First-principles data

Sc3B2N4 [Immm] by r²SCAN => E_form -1.55 eV/atom
Mn3O5 [P-1] by r2SCAN+U => E_form -1.93 eV/atom
M'-LuTaO4 [P2/c] by GGA-PBEsol => E_form -3.29 eV/atom
PtRu2U [P4/mmm] by r²SCAN => E_form -0.56 eV/atom
IrCrO4 [Pmmm] by r²SCAN => E_form -1.56 eV/atom
FeZnSi2O6 [C2/c] by r2SCAN+U => E_form -2.52 eV/atom
HgPt4Gd [F-43m] by r²SCAN => E_form -0.81 eV/atom
OsGdB2 [Pnma] by GGA-PBE => E_form -0.52 eV/atom
K2SrP6 [P6/mmm] by LAK => E_form -0.66 eV/atom
TiBeNaCl7 [C2/m] by r2SCAN+U => E_form -1.73 eV/atom
Cr2MgKF9 [P3m1] by r2SCAN+U => E_form -3.24 eV/atom
VAgLiO4 [Imma] by r2SCAN+U => E_form -1.74 eV/atom